We ran r2SCAN on Cu1 Y1 Zn1(10-10) (P-62m, No. 189) (thickness t = 18.3 Å) and found that its E_surf is 1.59 J m-2.

When Co3 Pt1 Rh1(11-20) (R3m, No. 160) (thickness t = 7.8 Å) is calculated with r2SCAN+rVV10 (remark: doubtful: it includes the strain energy of another functional's geometry), the E_surf is 2.51 J m-2.

We ran r2SCAN+SOC on C2 N2 Nb3 Ta1(11-20) (P-6m2, No. 187) (thickness t = 7.5 Å) (remark: doubtful: it includes the strain energy of another functional's geometry) and found that its E_surf is 3.12 J m-2.

We ran MACE-MPA-0 (machine-learned potential) on the (010) surface of WV2IrO8 (Imm2) (9.9 Å film) and found that its E_surf is 0.83 J m-2.

We ran PBEsol on Ca2 In3(100) (Fdd2, No. 43) (thickness t = 8.1 Å) and found that its E_surf is 0.74 J m-2.

We ran PBEsol on the (010) surface of Ba2SrAl2As4 (C2/m) (4.2 Å film) and found that its E_surf is 0.56 J m-2.

When Al1 Co1 La1(010) (P2_1/c, No. 14) (thickness t = 8.8 Å) is calculated with r2SCAN, the E_surf is 1.09 J m-2.

When the (110) surface of MnFe2Ge (F-43m) (6.0 Å film) is calculated with HSE06 (remark: doubtful: it includes the strain energy of another functional's geometry), the E_surf is 1.07 J m-2.